Computed values

DFT (PBEsol) predicts that the band of the skeletal bend at B bonded to two Cl and Si (mixed with the skeletal bend at Si bonded to B and three Si; motion of the slab's own bonds; one mode per cell) at the reacting site after the step Si-H* + BCl3 → Si-BCl2* + HCl on Si(100)-(2×1), with one H on each dimer atom (1.2 nm² cell) (remark: not checked against measurements; the product may have lower forms; less sure, as it couples to atoms that were held) has an out-of-plane IR intensity per cell of 0.0 km/mol.
DFT (PBEsol) predicts that the band of the O-H stretch of hydrogen-bonded OH bonded to Si (the higher in wavenumber of 2 such; one mode per cell) at the reacting site after the step O-H* + Hf(OMe)4 → O-Hf(OMe)3* + MeOH on hydroxylated α-cristobalite SiO₂(101) (single silanols, 4.9 OH/nm²) (1.6 nm² cell) (remark: not checked against measurements; the product may have lower forms; rough, from few k-points) has an IR band intensity per simulation cell (sum over both field directions parallel to the surface) of 1100 km/mol.